Simulation summary

According to B2GP-PLYP-D3(BJ)//ωB97X-D3(BJ), the gas-phase dissociation CH2ClI → CH2I + Cl (remark: not checked against measurements) has a bond dissociation energy at 0 K of 3.28 eV.